Calculated properties

[r2SCAN] MgPd₄Ag₄ (space group I4/mmm), (110) in-plane biaxial strain of -3%: lattice parameter along the a axis = 8.452 angstrom, c = 3.968 angstrom, D_calc = 10.35 g cm⁻³, mean nearest-neighbour (NN) spacing = 2.762 angstrom, smallest first-neighbour distance of silver = 2.762 angstrom, distance from Ag to its farthest first-shell neighbor = 2.868 angstrom